DFT results

According to HSEsol, Pb on the In site (PbIn) (next to 1 Ga, 2 S and 1 Se) in Ga2In2S3Se (#6) (substituted fraction x = 1/8) (remark: doubtful: the k-mesh, or the interpolation on it, may be too coarse) has a calculated E_LUMO − E_HOMO of 0.000 eV, a net spin magnetic moment per cell of 0.000 Bohr magnetons and a maximum site-projected spin moment of 0.000 Bohr magnetons. According to r2SCAN+rVV10, Pb on the In site (PbIn) (next to 1 As and 3 P) in In6SbAs2P3 (#157) (Pb doping level: 5.56%) has a calculated E_LUMO − E_HOMO of 0.000 eV. At the PBEsol level, AlScY2N4 (#10) shows a calculated E_LUMO − E_HOMO of 0.155 eV. At the PBE level, Cd substituting for Al in InAlAsSb (Pmm2) (12.5% Cd) shows a calculated E_LUMO − E_HOMO of 0.000 eV. At the PBE level, In on the Zn site (InZn) (site 1 of 4) in Zn2Hg2S3Se (#156) (substituted fraction x = 1/12) shows a calculated E_LUMO − E_HOMO of 0.000 eV. According to r2SCAN, Bi on the Ge site (BiGe) (4-fold site) in Ge2Si7C3 (#8) (substituted fraction x = 1/6) has a calculated E_LUMO − E_HOMO of 0.000 eV. According to HSE06, a neutral H interstitial in Hf2ZrTiO8 (I-4) (24-atom cell) has a calculated E_LUMO − E_HOMO of 0.817 eV. According to PBEsol, In6PAs5 (#8) has a calculated E_LUMO − E_HOMO of 0.000 eV. According to LDA, Hf substituting for Zr in ZrGeTe (P4/nmm) (25% Hf) has a calculated E_LUMO − E_HOMO of 0.000 eV. At the WC level, P on the O site (PO) (next to 3 Ga) in AlGaIn2O6 (#187) (P doping level: 4.17%) (remark: doubtful: the moment doesn't fit the electron count, so bands are partly filled on this k-mesh) shows a calculated E_LUMO − E_HOMO of 0.000 eV. According to PBE+D3(BJ), MoSnS4 (#187) (-2% biaxial strain in the (0001) plane) has a calculated E_LUMO − E_HOMO of 0.140 eV. According to r2SCAN, a neutral Nb-on-Ta antisite (NbTa) (site 2 of 2) in Nb4Ta2AsP5 (#8) (36 atoms/cell) has a calculated E_LUMO − E_HOMO of 0.000 eV. According to PBE+D4, a neutral In-on-As antisite (InAs) (next to 3 Ga and 1 In) in GaInAs2 (#156) (36 atoms/cell) has a calculated E_LUMO − E_HOMO of 0.000 eV. According to r2SCAN+D3(BJ), Ge on the Si site (GeSi) (site 3 of 3) in PbSiC2 (#156) (substituted fraction x = 1/12) has a calculated E_LUMO − E_HOMO of 0.125 eV. According to HSE03, Sn on the As site (SnAs) in GaAlIn4P4As2 (#3) (substituted fraction x = 1/4) has a calculated E_LUMO − E_HOMO of 0.000 eV and a maximum site-projected spin moment of 0.328 Bohr magnetons. At the PBEsol+D3(BJ) level, a neutral P-on-Ga antisite (PGa) (next to 3 As and 1 P) in AlGa3P2As2 (#160) (32 atoms/cell) shows a calculated E_LUMO − E_HOMO of 0.000 eV. At the HSE06 level, a neutral Ge vacancy (site 8 of 8) in Ge2Si (P3m1) (36-atom cell) shows a calculated E_LUMO − E_HOMO of 0.000 eV. At the PBE0 level, N on the O site (NO) (site 4 of 8) in Ti2ZrHfO8 (#25) (substituted fraction x = 1/16) shows a calculated E_LUMO − E_HOMO of 2.878 eV, a net spin magnetic moment per cell of 1 Bohr magnetons and a maximum site-projected spin moment of 0.636 Bohr magnetons. At the LDA level, N on the O site (NO) (site 4 of 6) in SbTiNbO6 (#2) (N doping level: 4.17%) shows a calculated E_LUMO − E_HOMO of 0.499 eV. According to HSEsol, the neutral Te self-interstitial (Te_{i}) in GST124 (GeSb2Te4) (#160) (28 atoms/cell) has a calculated E_LUMO − E_HOMO of 0.000 eV. At the PBEsol level, Ga2InAs3 (#44) shows a calculated E_LUMO − E_HOMO of 0.021 eV. According to LDA, Sn2TiZrS8 (#12) has a calculated E_LUMO − E_HOMO of 0.065 eV. According to r2SCANh, Cd on the In site (CdIn) (site 2 of 6) in In6As5Sb (#156) (Cd doping level: 16.7%) has a calculated E_LUMO − E_HOMO of 0.000 eV. According to r2SCAN, I on the Te site (ITe) in beta-silver(I) telluride (#14) (substituted fraction x = 1/8) has a calculated E_LUMO − E_HOMO of 0.000 eV. According to PBE+D3(BJ), Pb on the In site (PbIn) (next to 4 Sb) in GaIn2AsSb2 (#156) (Pb doping level: 25%) has a calculated E_LUMO − E_HOMO of 0.000 eV. At the LDA level, Al on the Sn site (AlSn) in PtSnSSe3 (#6) (Al doping level: 12.5%) shows a calculated E_LUMO − E_HOMO of 0.000 eV. According to revTPSS, C substituting for Ge (site 5 of 6) in SnSi5Ge6 (P3m1) (16.7% C) has a calculated E_LUMO − E_HOMO of 0.000 eV. At the PBE+D3(BJ) level, Cd7S5Te2 (#160) shows a calculated E_LUMO − E_HOMO of 0.000 eV. At the PBE level, S on the Br site (SBr) (site 2 of 2) in Ba4GeBr4 (#215) (S doping level: 25%) shows a calculated E_LUMO − E_HOMO of 0.057 eV. At the r2SCAN+rVV10 level, a neutral S vacancy (VS) in MoWSTe3 (#156) (24 atoms/cell) shows a calculated E_LUMO − E_HOMO of 0.000 eV. At the PBE level, InAu2ScO4 (#164) shows a calculated E_LUMO − E_HOMO of 0.148 eV. At the PBE level, Bi substituting for Ge (site 2 of 15) in SiGe15 (P3m1) (2.22% Bi) shows a calculated E_LUMO − E_HOMO of 0.000 eV.